1. Ta2N (P-31m), Be migration by the vacancy mechanism, on Ta's site, paired with a vacancy of Ta: DFT (r2SCAN) (remark: not checked against measurements) E_b(solute–vacancy), with E_b > 0 for attraction 0.41 eV
2. Mo3Al (Pm-3n), P_i migration, P adjacent to 6 Mo and 1 Al at the highest saddle of the three-dimensional diffusion path, with host Mo shifted out of lattice positions: DFT (r2SCAN) d_min(P-Mo) 2.11 Å, d_min(P-Al) 2.20 Å, d(P–V_Mo) with the vacancy at the nearest ideal Mo site 1.30 Å, jump length of P 1.85 Å